Simulation summary

| Formula | Space group | Functional | Absorption edge at α = 10 μm⁻¹ [eV] | Spectral reflectance at 589 nm [%] | RI at 589 nm | Extinction coefficient k at 589 nm | RI at 193 nm | Extinction coefficient k at 193 nm |
|---|---|---|---|---|---|---|---|---|
| NaZrPO5 | C2/c | DD-r²SCANH | 7.901 | 6.103 | 1.656 | 0.000 | 1.855 | 0.000 |